Calculations on Ca₁₁B₁₆ in P4/mmm (non-spin-polarized) with r2SCAN meta-GGA yield a formation energy of -0.2 eV/atom.
Calculations on the (010) V₃LaSb₄ surface in Cm with r2SCAN meta-GGA yield a work function of 2.8 eV.